Computed values

[DFT-r2SCAN] low-density a-InGaZnO4 (ρ = 4.75 g/cm³), O atom (bonded to 1 In, 1 Ga and 1 Zn at 1.84 to 2.05 Å) (the higher in coupling of 2 such), defect-free, quenched sample 5 (remark: such values missed their lab check; a learned potential made the glass): ¹⁷O quadrupole coupling constant (C_Q) = 5.52 MHz, electric-field-gradient (EFG) asymmetry η = 0.58
[LAK on r2SCAN geometries] amorphous mixed oxide of indium, gallium and zinc in the atomic proportions 3:2:1, O atom (bonded to 2 Ga at 1.81 to 1.83 Å), defect-free, quenched sample 1 (remark: such values missed their lab check; a learned potential made the glass): ¹⁷O quadrupole coupling constant (C_Q) = 4.60 MHz
[DFT-r2SCAN] amorphous mixed oxide of indium, gallium and zinc in the atomic proportions 1:3:2, O atom (bonded to 2 Ga and 1 Zn; 2.62 Å from the defect) at an O vacancy (charge 0; the missing O was bonded to 1 In, 1 Ga and 2 Zn; nearest metals Ga at 1.4 Å, Zn at 1.4 Å, In at 2.5 Å, Zn at 2.7 Å and Zn at 3.4 Å) (remark: such values missed their lab check; a learned potential made the glass): ¹⁷O quadrupole coupling constant (C_Q) = 4.32 MHz, electric-field-gradient (EFG) asymmetry η = 0.76
[LAK on r2SCAN geometries] amorphous In-Ga-Zn oxide (In:Ga:Zn = 3:1:1), O atom (bonded to 3 In and 1 Zn; 2.81 Å from the defect) at an O vacancy holding two H (charge 0; as two H on metals; the missing O was bonded to 2 In and 2 Zn; nearest metals Zn at 1.9 Å, In at 2.2 Å, Zn at 2.5 Å, In at 2.5 Å and Zn at 3.0 Å) (remark: such values missed their lab check; a learned potential made the glass): ¹⁷O quadrupole coupling constant (C_Q) = 2.92 MHz
[HSE06 on r2SCAN geometries] indium zinc oxide (amorphous, 1 In per 2 Zn), O atom (bonded to 2 In and 1 Zn; 2.31 Å from the defect) at an O vacancy (charge +2; the missing O was bonded to 1 In and 3 Zn; nearest metals In at 2.3 Å, Zn at 2.4 Å, Zn at 2.5 Å, Zn at 2.7 Å and Zn at 3.3 Å) (remark: such values missed their lab check; a learned potential made the glass): ¹⁷O quadrupole coupling constant (C_Q) = 5.08 MHz
[HSE06 on r2SCAN geometries] amorphous In-Ga-Zn oxide (In:Ga:Zn = 10:1:1), O atom (neighbours In at 2.10 Å (which has 4 O), In at 2.15 Å (6 O), In at 2.26 Å (6 O), In at 2.39 Å (4 O); 2.53 Å from the defect) at interstitial H (charge -1; as H on metal; nearest metals In at 1.8 Å, In at 2.7 Å, In at 2.7 Å, In at 3.1 Å and In at 3.1 Å) (remark: such values missed their lab check; a learned potential made the glass; usually not the lowest form at this charge): ¹⁷O quadrupole coupling constant (C_Q) = 2.27 MHz, electric-field-gradient (EFG) asymmetry η = 0.43
[HSE06 on r2SCAN geometries] amorphous mixed oxide of indium, gallium and zinc in the atomic proportions 2:2:1, O atom (bonded to 1 In and 2 Ga; to 2 In and 2 Ga without the defect; 3.77 Å from the defect) at interstitial H (charge +1; as a hydroxyl; nearest metals Ga at 2.3 Å, Zn at 2.6 Å, Ga at 2.9 Å, In at 3.1 Å and Ga at 3.2 Å) (remark: such values missed their lab check; a learned potential made the glass; includes a lasting rearrangement of the glass): ¹⁷O quadrupole coupling constant (C_Q) = 4.30 MHz
[HSE06 on r2SCAN geometries] amorphous mixed oxide of indium, gallium and zinc in the atomic proportions 1:2:1, O atom (neighbours Ga at 1.95 Å (which has 5 O), Ga at 2.09 Å (5 O), In at 2.13 Å (4 O), In at 2.32 Å (6 O); 2.85 Å from the defect) at interstitial H (charge -1; as H on metal; nearest metals In at 1.8 Å, In at 2.6 Å, In at 3.2 Å, In at 3.4 Å and Ga at 3.4 Å) (remark: such values missed their lab check; a learned potential made the glass; usually not the lowest form at this charge): ¹⁷O quadrupole coupling constant (C_Q) = -2.98 MHz, electric-field-gradient (EFG) asymmetry η = 0.35
[HSE06 on r2SCAN geometries] gallium zinc oxide (amorphous, 1 Ga per 2 Zn), O atom (bonded to 3 Zn; to 4 Zn without the defect; 3.17 Å from the defect) at an O vacancy (charge 0; the missing O was bonded to 1 Ga and 3 Zn; nearest metals Zn at 1.5 Å, Ga at 1.7 Å, Zn at 2.0 Å, Zn at 3.1 Å and Zn at 3.2 Å) (remark: such values missed their lab check; a learned potential made the glass; the sign means little, as η is near 1): ¹⁷O quadrupole coupling constant (C_Q) = -4.21 MHz
[DFT-r2SCAN] indium zinc oxide (amorphous, 2 In per 1 Zn), O atom (bonded to 4 In at 2.05 to 2.44 Å), defect-free, quenched sample 2 (remark: such values missed their lab check; a learned potential made the glass): ¹⁷O quadrupole coupling constant (C_Q) = 1.45 MHz, electric-field-gradient (EFG) asymmetry η = 0.28
[HSE06 on r2SCAN geometries] amorphous In2O3, O atom (bonded to 3 In at 2.07 to 2.09 Å), defect-free, quenched sample 2 (remark: such values missed their lab check; a learned potential made the glass): ¹⁷O quadrupole coupling constant (C_Q) = 4.28 MHz
[HSE06 on r2SCAN geometries] indium zinc oxide (amorphous, 1 In per 1 Zn), O atom (bonded to 1 In and 3 Zn; 3.67 Å from the defect) at interstitial H (charge -1; as a hydroxyl; nearest metals In at 2.3 Å, In at 2.7 Å, Zn at 2.8 Å, In at 2.8 Å and Zn at 3.0 Å) (remark: such values missed their lab check; a learned potential made the glass; it may ionize in a larger cell; metals trap two of the electrons, and in HSE06 such forms are almost never as stable as charge +1; includes a lasting rearrangement of the glass): ¹⁷O quadrupole coupling constant (C_Q) = -1.83 MHz